When tantalum tungsten carbide (Ta3WC4) (space group Pm-3m) is calculated with HSE06 hybrid DFT, the calculated band gap is 0.00 eV.

We ran r2SCAN meta-GGA on intermetallic Pt3Pd7 (space group Amm2) and found that its volume is 15.1 Å³ per atom.

When magnesium silver fluoride (MgAg2F12) (space group P-4m2) is calculated with DFT-LDA, the mean electron effective mass is 0.77 electron masses.

We ran PET-MAD-S 1.6+D3(BJ) (machine-learned potential) on ordered Mg0.8Zn0.2S0.2Se0.8 (space group P1) (-1% uniaxial strain parallel to [001]) and found that its volume is 24.3 Å³ per atom.